First-principles data

Crystal  Symmetry  Theory  Computed band gap [eV]
C3H20N4Se10  Fmm2, #42  r2SCAN+rVV10  1.39
magnesium mercury beryllium selenide MgHg2Be2Se5  I-4m2, #119  GW (G₀W₀@PBEsol)  1.58